First-principles data

[r2SCAN+D4] InSb [Immm]: mean density of states in a window of roughly ±0.2 eV centred on EF = 0.364 states/eV per atom, mean Fermi speed = 13.31 10⁵ m/s
[PBE] Ni2InSb [Pmn21]: lattice constant a = 3.799 Å, unit-cell edge length b = 6.032 Å, lattice constant c = 5.989 Å, mass density = 8.565 g/cc, mean distance to the closest neighbouring atom = 2.564 Å, min. Sb–1NN distance = 2.496 Å